Calculated properties

| Crystal | Method | q_Ru (Hirshfeld, product 1) [e] | N-H bond length in the second product (bond formed by the reaction) [Å] | N-H Mayer BO (bond formed, product 2) | Hirshfeld charge at the N center of the second product [e] |
|---|---|---|---|---|---|
| gas-phase abstraction Ru(C2H5)Cp(CO)2 + NH2 → Ru(CH3CH)Cp(CO)2 + NH3 | ωB97X-D3(BJ) | 0.33 | 1.01 | 1.00 | -0.33 |